First-principles data

polar orthorhombic Hf$_{0.75}$Zr$_{0.25}$O$_2$ (space group 29) with cation-site Ga at 12.5% and compensating O vacancies on 3.12% of the O sublattice, zero stress, one Hf$_{21}$Zr$_7$Ga$_4$O$_{62}$ SQS supercell, coherent switching, oxygen moving across the cation planes, Pbcm pathway / r2SCAN+rVV10 (remark: includes an atom's hop to another site) / volume per cation site (at the transition state): 32.42 Å³ / calculated band gap (at the transition state): 4.1 eV
wurtzite ZnO with Na on 25% of the cation sites and In on 25% of the cation sites, stress-free, one quasi-random Zn24Na12In12O48 cell / r2SCAN+rVV10 / volume per cation site: 26.05 Å³ / c/a ratio: 1.452 / mean internal parameter u: 0.4151
antipolar Pbca phase of Hf$_{0.5}$Zr$_{0.5}$O$_2$ with 6.25% of the cations replaced by Al, another 6.25% by Gd and 3.12% of the O atoms removed for charge compensation, fully relaxed, single Hf$_{14}$Zr$_{14}$Al$_2$Gd$_2$O$_{62}$ SQS / r2SCAN+rVV10 / volume per cation site: 33.27 Å³
polar orthorhombic (Pca21) ZrO$_2$ with Al on 6.25% of the cation sites and Ta on 6.25% of the cation sites, (001) film, 0% biaxial strain, Zr$_{28}$Al$_2$Ta$_2$O$_{64}$ SQS cell, homogeneous polarization switching with polar and spacer layers interchanged / r2SCAN+rVV10 / volume per cation site (at the transition state): 33.69 Å³ / calculated band gap (at the transition state): 4.2 eV
sphalerite-type AlN with Mg and W occupying 12.5% and 4.17% of the cation sublattice, respectively, fully relaxed, single Al$_{40}$Mg$_6$W$_2$N$_{48}$ SQS / r2SCAN+rVV10 / volume per cation site: 21.66 Å³
polar orthorhombic Hf$_{0.5}$Zr$_{0.5}$O$_2$ (space group 29) with cation-site Ba at 3.12% and compensating O vacancies on 1.56% of the O sublattice, (001) film with ε$_{xx}$ = ε$_{yy}$ = 0% in the film plane, one Zr$_{16}$Hf$_{15}$BaO$_{63}$ SQS supercell, homogeneous reversal via space group Pbcm, O atoms traversing the cation planes / r2SCAN+rVV10 / volume per cation site (at the transition state): 33.11 Å³ / calculated band gap (at the transition state): 4.0 eV
polar orthorhombic (Pca21) ZrO2 with In on 6.25% of the cation sites and compensating vacancies on 1.56% of the O sites, (001) film at +2% biaxial strain, one quasi-random Zr30In2O63 cell, uniform polarization reversal with oxygen crossing the cation planes, through Pbcm / r2SCAN+rVV10 / volume per cation site (at the transition state): 34.02 Å³ / calculated band gap (at the transition state): 3.5 eV
polar orthorhombic (Pca21) HfO$_2$ with Sc on 12.5% of the cation sites and W on 6.25% of the cation sites, zero stress, single Hf$_{26}$Sc$_4$W$_2$O$_{64}$ SQS cell, homogeneous polarization switching with polar and spacer layers interchanged / r2SCAN+rVV10 (remark: another path to the same state is lower) / volume per cation site (at the transition state): 34.97 Å³ / calculated band gap (at the transition state): 3.2 eV
wurtzite AlN with Be on 12.5% of the cation sites and Hf on 12.5% of the cation sites, stress-free, one quasi-random Al36Be6Hf6N48 cell, lowest unconstrained path found for polarization reversal in 48 formula units / r2SCAN+rVV10 / volume per cation site (at the transition state): 21.55 Å³ / c/a ratio (at the transition state): 1.585 / calculated band gap (at the transition state): 2.8 eV
GaN with dual cation substitution by Be (4.17%) and Ti (4.17%) in the layered-hexagonal (h-BN-type) phase, layers held planar, fully relaxed, single Ga$_{44}$Be$_2$Ti$_2$N$_{48}$ SQS / r2SCAN+rVV10 / volume per cation site: 22.02 Å³ / c/a ratio: 1.434
polar orthorhombic (Pca21) Hf0.5Zr0.5O2 with N on 3.12% of the anion sites and compensating vacancies on 1.56% of the O sites, (111) film at -2% biaxial strain, one quasi-random Hf16Zr16O61N2 cell, lowest unconstrained path found for polarization reversal in 32 formula units / r2SCAN+rVV10 / volume per cation site (at the transition state): 33.13 Å³ / calculated band gap (at the transition state): 3.8 eV
ZrO$_2$ with the monoclinic P21/c structure, Y acceptors on 12.5% of the cation sublattice, O-site vacancies (3.12%) providing charge compensation, on a (001) polar-phase template at -2% epitaxial strain, in its own energetically favored orientation, one Zr$_{28}$Y$_4$O$_{62}$ quasirandom configuration / r2SCAN+rVV10 / volume per cation site: 34.70 Å³ / mean in-plane stress (positive if tensile): -8.7 GPa